Computed values

We ran r2SCAN meta-GGA on F migration by the interstitial mechanism in TiSi2 (Fddd) (with a the shortest axis and c the longest, at the highest saddle for diffusion within the (010) plane, F next to 2 Ti and 2 Si, host Si displaced off the lattice sites) and found that its lower vibrational energy ħω of F perpendicular to the migration path (host atoms fixed) is 44 meV and its upper local-mode energy ħω_⊥ of fluorine transverse to the path (frozen host) is 61 meV.